Simulation summary

1. polar orthorhombic (Pca21) HfO2 with Sc on 12.5% of the cation sites and compensating vacancies on 3.12% of the O sites, (001) film at +2% biaxial strain, one quasi-random Hf28Sc4O62 cell, uniform polarization reversal with the polar and spacer layers swapping roles: DFT (LDA) (remark: not checked against measurements) transition-state energy for polarization switching, relative to the initial polar state 37.2 meV per formula unit, energy difference between the reversed and initial states at fixed dopant positions 27.1 meV per formula unit, spontaneous polarization Ps (half the switched charge along c) 48.2 μC cm⁻²
2. vacancy-compensated Be-doped Pca2₁ Hf₀.₅Zr₀.₅O₂, Be on 3.12% of cation sites and vacancies on 1.56% of O sites, (001) film at +2% biaxial strain, one quasi-random Zr16Hf15BeO63 cell, uniform polarization reversal with the polar and spacer layers swapping roles: r2SCAN+rVV10 (remark: not checked against measurements; the path passes a structure below both polar states) transition-state energy for polarization switching, relative to the initial polar state 24.9 meV per formula unit
3. polar orthorhombic (Pca2_1) HfO₂, Al on 6.25% of cation sites, Gd on 6.25% of cation sites, compensating O vacancies on 3.12% of O sites, stress-free, one quasi-random Hf28Al2Gd2O62 cell, uniform polarization reversal with the polar and spacer layers swapping roles: DFT (r2SCAN) (remark: not checked against measurements; the polar phase is strongly distorted) transition-state energy for polarization switching, relative to the initial polar state 34.8 meV per formula unit, energy difference between the reversed and initial states at fixed dopant positions 26.7 meV per formula unit, spontaneous polarization Ps (half the switched charge along c) 31.9 μC cm⁻²
4. wurtzite GaN with Ca on 8.33% of the cation sites and Hf on 8.33% of the cation sites, (0001) film at -2% biaxial strain, one quasi-random Ga40Ca4Hf4N48 cell, lowest unconstrained path found for polarization reversal in 48 formula units: r2SCAN+rVV10 (remark: not checked against measurements) transition-state energy for polarization switching, relative to the initial polar state 110.2 meV per formula unit
5. ZnS (wurtzite), Cd content 41.7% of cation sites, stress-free, one quasi-random Zn28Cd20S48 cell, lowest unconstrained path found for polarization reversal in 48 formula units: DFT (r2SCAN) (remark: not checked against measurements) transition-state energy for polarization switching, relative to the initial polar state 70.4 meV per formula unit
6. Mg- and W-codoped o-HfO₂ (Pca2₁), Mg at 6.25% and W at 6.25% of the cation sublattice, stress-free, one quasi-random Hf28Mg2W2O64 cell, uniform polarization reversal through the tetragonal structure: r2SCAN+rVV10 (remark: not checked against measurements; the tetragonal structure is distorted) transition-state energy for polarization switching, relative to the initial polar state 64.6 meV per formula unit, energy difference between the reversed and initial states at fixed dopant positions -3.4 meV per formula unit, spontaneous polarization Ps (half the switched charge along c) 53.6 μC cm⁻²
7. Y- and Nb-codoped o-HfO₂ (Pca2₁), Y at 6.25% and Nb at 6.25% of the cation sublattice, (001) film at 0% biaxial strain, one quasi-random Hf28Y2Nb2O64 cell, uniform polarization reversal with oxygen crossing the cation planes, through Pbcm: r2SCAN+rVV10 (remark: not checked against measurements) transition-state energy for polarization switching, relative to the initial polar state 158.5 meV per formula unit, energy difference between the reversed and initial states at fixed dopant positions 1.0 meV per formula unit, spontaneous polarization Ps (half the switched charge along c) 67.9 μC cm⁻²
8. Gd,F-codoped polar orthorhombic Hf₀.₅Zr₀.₅O₂ (Pca2₁) with Gd on 12.5% of cation sites and F on 6.25% of anion sites, stress-free, one quasi-random Hf14Zr14Gd4O60F4 cell, uniform polarization reversal through the tetragonal structure: DFT (LDA) (remark: not checked against measurements; the tetragonal structure is distorted) transition-state energy for polarization switching, relative to the initial polar state 50.9 meV per formula unit, energy difference between the reversed and initial states at fixed dopant positions 16.0 meV per formula unit, spontaneous polarization Ps (half the switched charge along c) 49.1 μC cm⁻²